Simulation summary

According to r2SCAN meta-GGA, Zr5S2 (C2/c) has a calculated energy band gap of 0.00 eV.
At the PBEsol+DMFT level, a film, in (001) orientation, of TaHfSi (~7 Å thick, indexed on the ordered crystal's axes, outermost Hf replaced by Ti) shows a calculated energy band gap of 0.00 eV.
At the DFT (PBEsol) level, Ni₃Rh₃CoPt (No. 25) shows a calculated energy band gap of 0.00 eV.
At the HISS+SOC level, the (11-20) surface of TiTaZnC (R3m) (4.6 Å film) shows a calculated energy band gap of 0.00 eV.